| formula | symmetry | system | functional | remark | result |
|---|---|---|---|---|---|
| TiSnS4 | Pc | - | SevenNet-l3i5 (machine-learned potential) | - | volume 20 Å^3/atom |
| ZrTiCrC | P-6m2 | on the lattice of ZrTiMoC | DFT (PBEsol) | - | average DOS within approximately ±0.2 eV of the Fermi level 0.736 states/eV per atom; spin polarization P close to the Fermi level 4.01 %; largest single-site spin moment (m_max) 2.553 μ_B |
| Na₄AsBr | I4/mmm, tetragonal | -2% (001) biaxial strain | DFT (PBE) | without LO-TO splitting | maximum zone-center phonon frequency (no LO-TO splitting) 214 cm⁻¹ |
| Ni₂NCl | P4₂, tetragonal | - | DFT (PBE) | - | formation energy per atom 0.1 eV/atom |
| K₃Ca₃CoSb₄ | P6₃mc, hexagonal | - | DFT (PBE) | - | volume 33 Å^3/atom |
| ordered Sn₀.₁₂₅Ge₀.₈₇₅ | P3m1, trigonal | - | MACE-MPA-0 (machine-learned potential) | - | lowest optical phonon frequency at Γ (imaginary shown as negative) 46.60 cm⁻¹ |
| LiLaV2O7 | I-4m2 | on the lattice of LiLaNb2O7 | r2SCAN meta-GGA | doubtful | hole effective mass (harmonic mean over directions) 1.743 m_0 |
| Ti₃Ir₃GeSi₂ | P6̄2m, hexagonal | - | DFT (PBEsol) | - | mass density 10.73 g/cm³; mean nearest-neighbour distance 2.489 Å; lattice constant a 6.270 Å; lattice parameter c 3.858 Å; average distance from the Ir site to its 12 nearest neighbors 2.749 Å |